Computed values

monoclinic CaFeSiO4·H2O (Cc)
functional: r2SCAN+U shifted to the HSE06 gap
refractive index n (λ → ∞): 1.69
optical permittivity ε_opt: 2.85
589 nm refractive index: 1.71
birefringence Δn at long wavelengths: 0.010
589 nm birefringence: 0.011
Abbe's number: 47

monoclinic MgFeSnF6 (C2)
functional: r2SCAN+U shifted to the HSE06 gap
refractive index n (λ → ∞): 1.64
optical permittivity ε_opt: 2.67
589 nm refractive index: 1.67
birefringence Δn at long wavelengths: 0.008
589 nm birefringence: 0.010
Abbe's number: 27

rhombohedral K2NaPu3O12 (R-3m)
functional: r2SCAN shifted to the HSE06 gap
refractive index n (λ → ∞): 2.18
optical permittivity ε_opt: 4.75
589 nm refractive index: 2.36
birefringence Δn at long wavelengths: 0.194
589 nm birefringence: 0.368
energy at which direct absorption first reaches 1 per micrometre: 2.90 eV

triclinic Li2SrHgF8 (P-1)
functional: r2SCAN shifted to the HSE06 gap
refractive index n (λ → ∞): 1.92
optical permittivity ε_opt: 3.70
589 nm refractive index: 2.54
birefringence Δn at long wavelengths: 0.884
589 nm birefringence: 2.105
energy at which direct absorption first reaches 1 per micrometre: 1.56 eV

monoclinic Ag3Mg2USe6 (C2/m)
functional: r2SCAN shifted to the HSE06 gap
refractive index n (λ → ∞): 3.03
optical permittivity ε_opt: 9.15
589 nm refractive index: 3.53
birefringence Δn at long wavelengths: 0.064
589 nm birefringence: 0.302
energy at which direct absorption first reaches 1 per micrometre: 1.61 eV

tetragonal Cs2NiF5 (P4/mmm)
functional: r2SCAN+U shifted to the HSE06 gap
refractive index n (λ → ∞): 1.52
optical permittivity ε_opt: 2.32
589 nm refractive index: 1.54
birefringence Δn at long wavelengths: 0.045
589 nm birefringence: 0.049
Abbe's number: 38

orthorhombic PbCrO(BO3) (Pnma)
functional: r2SCAN+U shifted to the HSE06 gap
refractive index n (λ → ∞): 2.09
optical permittivity ε_opt: 4.37
589 nm refractive index: 2.15
birefringence Δn at long wavelengths: 0.138
589 nm birefringence: 0.162
Abbe's number: 24

monoclinic K2La2SnS6 (C2/m)
functional: r2SCAN+rVV10 shifted to the HSE06 gap
refractive index n (λ → ∞): 2.21
optical permittivity ε_opt: 4.88
589 nm refractive index: 2.38
birefringence Δn at long wavelengths: 0.183
589 nm birefringence: 0.284
energy at which direct absorption first reaches 1 per micrometre: 2.63 eV